Compound & Space group & System & Theory & Remark & Relative energy vs. the P21 ordering with 67% heteroatomic pairs [meV atom⁻¹] \\
\hline
LiAgCO3 & P1 & P1 order with 50% unlike pairs & PBEsol+D3 & doubtful: it relaxed to a cell whose proportions differ from the given one's by over 8% & 24.05 \\